Calculated properties

With r2SCAN+rVV10, we obtain for a surface Al atom (bonded to 9 Al, and to O of the adsorbate; 0.2 Å above the adsorbate-free surface's top heavy atom; one of 2 alike) beside intact adsorbed hexafluoroacetylacetone (enol) on adsorbate-free Al (111) facet (θ = 0.91 nm⁻²) a d_min(Al–Al) of 2.80 Å, a d_max(Al–Al) of 2.98 Å and a surface–adsorbate Al–O bond length of 1.80 Å.